At the PET-OMat-S (machine-learned potential) level, La$_2$NiAl$_4$Ge$_2$ (I4/mmm, tetragonal) shows a lowest optical phonon frequency at Γ (imaginary shown as negative) of 68.04 cm⁻¹.
According to PET-OMat-S (machine-learned potential), indium nitride (InN) ((0001) in-plane biaxial strain of +2.25%, no out-of-plane cell relaxation) has a lowest optical phonon frequency at Γ (imaginary shown as negative) of 92.30 cm⁻¹.
At the r2SCAN+D3(BJ) level, C$_{14}$H$_{10}$ (P2$_1$, monoclinic) (pressure: 1 GPa) shows a lowest optical phonon frequency at Γ (imaginary shown as negative) of 34.94 cm⁻¹.
According to r2SCAN, MgErCu2 (Fm-3m) (remark: not the ground state) has a lowest optical phonon frequency at Γ (imaginary shown as negative) of 87.00 cm⁻¹.
According to MACE-MPA-0 (machine-learned potential), VIrCoGe (P4mm) has a lowest optical phonon frequency at Γ (imaginary shown as negative) of 93.29 cm⁻¹.
At the PET-OMat-S (machine-learned potential) level, Cu$_2$AlBSe$_4$ (Ama2, orthorhombic) shows a lowest optical phonon frequency at Γ (imaginary shown as negative) of 44.54 cm⁻¹.
At the MACE-MPA-0 (machine-learned potential) level, Fe$_2$PtPdNi$_4$ (Pmm2, orthorhombic) shows a lowest optical phonon frequency at Γ (imaginary shown as negative) of 105.4 cm⁻¹.
At the PET-OMat-S (machine-learned potential) level, WPd7 (Fm-3m) shows a lowest optical phonon frequency at Γ (imaginary shown as negative) of 22.77 cm⁻¹.
According to MACE-MPA-0 (machine-learned potential), MgPtO$_3$ (P6$_3$22, hexagonal) has a lowest optical phonon frequency at Γ (imaginary shown as negative) of 150.7 cm⁻¹.
According to SevenNet-l3i5 (machine-learned potential), Ni4IrPdGe2 (P-4m2) has a lowest optical phonon frequency at Γ (imaginary shown as negative) of 67.93 cm⁻¹.
At the SevenNet-l3i5 (machine-learned potential) level, Ba2La2O5 (P21/c) shows a lowest optical phonon frequency at Γ (imaginary shown as negative) of 51.42 cm⁻¹.
According to PET-OMAD-S (machine-learned potential), BeMg6Te7 (R3) has a lowest optical phonon frequency at Γ (imaginary shown as negative) of 48.74 cm⁻¹.